First-principles data

crystal, space group, case, method, remark, result
monoclinic NiP2, C2/c, -, r2SCAN + SOC, "The undoped crystal's own electrons and holes change the coefficient by 10 μV/K or more up to 10¹⁹ per cm³ at 600 K and up to 10²⁰ at 900 K, and the second set's often at heavier doping and lower temperature too. Those values, of which some even have their sign reversed, hang on the gap, and on giving electrons and holes the same relaxation time. r2SCAN usually makes a gap too narrow", undoped carriers of each sign (300 K) 3.8e+15 per cm³; undoped carriers of each sign (600 K) 1.4e+18 per cm³; undoped carriers of each sign (900 K) 1.4e+19 per cm³
defect chalcopyrite mercury gallium selenide, I-4, -, r2SCAN, -, powder d 45.3 pm/V; largest d with pump and harmonic polarised alike 61.8 pm/V; Miller ratio 0.157 pm/V
BaIn2Si3O10, P21/m, -, r2SCAN, -, rms displacement along one axis at 0 K (Ba) 0.037 Å; rms displacement along one axis at 0 K (In) 0.033 Å; rms displacement along one axis at 0 K (Si) 0.040 Å; rms displacement along one axis at 0 K (O) 0.057 Å
SiO2, I-42d, holes, HSE06 + SOC, -, highest power factor over relaxation time (300 K) 16 ×10¹⁰ W/(m K² s); highest power factor over relaxation time (600 K) 31 ×10¹⁰ W/(m K² s); highest power factor over relaxation time (900 K) 37 ×10¹⁰ W/(m K² s)